Simulation summary

PBE+U run on Mn₄Y₃LaO₁₂ (P4̄2m) finished: net spin moment = 0.80 μ_B/atom